HgZnPdF6 (P-31c); r2SCAN; in-plane (ab) hole effective mass 10 mₑ
LiGdMnO3 (Cmcm); r²SCAN+U; energy above hull (E_hull) 299 meV atom⁻¹; mass per unit volume 6.17 g/cm3